First-principles data

* InSbSe3 (Cmc21), +1.5% uniaxial strain along [100]: r2SCAN+D3(BJ) cell parameter a 4.011 angstrom, lattice parameter b 19.67 angstrom, cell length c 6.778 angstrom, density 5.881 g/cm3, mean distance to the closest neighbouring atom 2.724 angstrom, shortest center-to-vertex distance in the Se coordination polyhedron 2.673 angstrom; vs measured: unstrained InSbSe3 (α, orthorhombic): density 6.07 g/cm³